{"compound": "AlAu2Ce", "space_group": "Fm-3m, cubic", "method": "GGA-PBEsol", "lowest zone-center optical phonon frequency (negative if imaginary) [cm-1]": 66.16}
{"compound": "LaPt2Sc", "space_group": "Amm2, orthorhombic", "method": "optB86b-vdW", "remark": "doubtful: it includes the strain energy of another functional's geometry", "formation energy [eV per atom]": -1.12}
{"compound": "KRb3Pt2H4", "space_group": "P-4m2", "method": "GGA-PBEsol", "lowest zone-center optical phonon frequency (negative if imaginary) [cm-1]": 30.46, "⟨ε_∞⟩": 3.482, "long-wavelength refractive index n_∞ averaged over polarisation directions": 1.866, "Δn (n_e − n_o)": -0.002}
{"compound": "Cu4Sn", "space_group": "I4/m, tetragonal", "system": "-0.8% biaxial strain in the (001) plane", "method": "r²SCAN", "volume [Å³ per atom]": 13.4}
{"compound": "BiLu2O6Sb", "space_group": "R3, rhombohedral", "method": "GAM", "electron band mass [m0]": 0.64}
{"compound": "Cu4Si2Y", "space_group": "I4/mmm, tetragonal", "method": "DFT-LDA", "remark": "doubtful: it includes the strain energy of another functional's geometry", "formation energy [eV per atom]": -0.23}
{"compound": "W3Mo", "space_group": "Pmm2", "method": "r²SCAN+rVV10+SOC", "remark": "doubtful", "density of states N(E) averaged over approximately E_F ± 0.2 eV [states/eV per atom]": 0.344}
{"compound": "IMgSbSe2", "space_group": "C2/m, monoclinic", "method": "MACE-MPA-0 (machine-learned potential)", "bulk elastic modulus [GPa]": 25}